Computed values

Crystal	Space group	Functional	net magnetic moment μ [μB/atom]
HgPt2S3	P-3m1	r2SCAN	0.0